Calculated properties

With rev-vdW-DF2, we obtain for W₂S₃Se (space group Imm2) a directionally averaged hole effective mass (harmonic mean) of 0.750 m0.

With PBE+D3(BJ), we obtain for W₄Se₇Te (space group Cm) (ε_biax = -1.2% in the (100) plane) a directionally averaged hole effective mass (harmonic mean) of 0.994 m0, an E(ε) − E(0) of 4.268 meV/atom and a ⟨σ_∥⟩ (tension positive) of -2.775 GPa.